Computed values

HfSnS₃Se [P3m1], ε_[11̄00] = +2.4%, uniaxial
functional: r2SCAN+rVV10
reciprocal of the direction-averaged inverse hole effective mass: 0.340 m_e

Sc₂AlGa₃N₆ [P2/m]
functional: DFT-LDA
remark: doubtful
reciprocal of the direction-averaged inverse hole effective mass: 0.587 m_e

ScInY₂O₆ [R3]
functional: DFT (PBEsol)
remark: doubtful
reciprocal of the direction-averaged inverse hole effective mass: 2.474 m_e

arsenopyrite (FeAsS)
functional: DFT (PBE)
remark: doubtful
reciprocal of the direction-averaged inverse hole effective mass: 2.246 m_e

Ga₄TeSe₂S, sheet
functional: DFT (PBEsol)
reciprocal of the direction-averaged inverse hole effective mass: 0.203 m_e

WMoS2Te2, sheet, +4.8% biaxial strain in its plane
functional: DFT (PBEsol)
reciprocal of the direction-averaged inverse hole effective mass: 3.106 m_e
ΔE vs. the undeformed cell: 53.40 meV per atom
mean in-plane 2D stress (positive = tensile): 5.291 N/m

GeSi₂O₆ [C2], +0.5% equibiaxial strain in (100)
functional: AM05
remark: doubtful
reciprocal of the direction-averaged inverse hole effective mass: 3.572 m_e

GaAlInB₅N₈ [Pm]
functional: revPBE
reciprocal of the direction-averaged inverse hole effective mass: 1.008 m_e